Calculations on the reaction HCO* → CH* + O* on Mo(110) precovered with 10.7 O per nm² (1.12 nm² cell) with rev-vdW-DF2 (remark: the layer has a lower arrangement that the search missed) yield a ν‡ (magnitude of the imaginary frequency, fixed slab) of 369 cm-1. Calculations on the reaction Ru(hfac)(a) + O(a) → Ru(a) + CF₃C(O)₂CHC(CF₃)O(a) on Ru(0001) (hfac: hexafluoroacetylacetonate) with rev-vdW-DF2 (remark: the saddle is only one stage's, and another may be higher; the barrier may be far too high, as the path may not begin at the reactant's lowest pose; DFT didn't follow the whole path) yield a ν‡ (magnitude of the imaginary frequency, fixed slab) of 34 cm-1.